- TmNi2P2 in I4/mmm, (1 0 0) facet, 3.8 Å film: PBEsol+U surface formation energy 1.4 J m⁻²